First-principles data

Compound & Symmetry & Case & Theory & Remark & Result \\
\hline
Sn2ZrF8 & C2/m & Au substituting for Sn, 1 in 6 & rVV10 & - & energy of substitution 5.09 eV \\
orthorhombic In$_2$SnO$_5$ & Cmcm & (001) surface, 5.2 Å film & r2SCAN & - & surface energy σ 1.42 J/m² \\
ScPtNiSn & F-43m & neutral Sn-on-Pt antisite, 32-atom cell & r2SCAN & - & mean outward relaxation of the nearest neighbours around the defect 0.158 angstrom; largest displacement of a host atom 0.621 angstrom \\
NbRu3Al2 & P4/mmm & Zn substituting for Al, 1 in 8 & HSE06 & doubtful & energy of substitution 1.82 eV \\
Ba5Au2Ga & I4/mcm & neutral Au-on-Ga antisite, 32-atom cell & r2SCAN+D4+SOC & - & DOS within ~0.4 eV of E$_F$ 0.947 states/eV per atom \\
Mg2Cd3ZnTe6 & Cm & neutral Zn-on-Mg antisite (site 2 of 2), 36-atom cell & r2SCAN & - & mean outward relaxation of the nearest neighbours around the defect -0.113 angstrom; largest displacement of a host atom 0.118 angstrom \\
rhombohedral Ir & R$\bar{3}$m & (10$\bar{1}$1) surface, 11.7 Å film & HSE06 & doubtful: it includes the strain energy of another functional's geometry & surface energy σ 2.71 J/m² \\
tetragonal Zr$_5$Zn & P4/mmm & Zn-site In (In$_{\mathrm{Zn}}$), 11.1% In & HSE03 & - & DOS within ~0.4 eV of E$_F$ 1.016 states/eV per atom \\